First-principles data

## zinc-blende indium(III) phosphide, Cl interstitial, most stable configuration on the diffusion path
DFT-r2SCAN results
remark: this method missed its lab check
principal value of the isotropic elastic dipole tensor, P, for q = -1 and E$_F$ = E$_{VBM}$ (positive = expansive): 10.6 eV